Sc2In2Al3N7 (space group Cm), -2.25% biaxial strain in the (001) plane, other dimensions held | DFT (PBEsol) | strain-induced change in total energy 18.84 meV/atom | mean in-plane normal stress in the tension-positive convention -13.24 GPa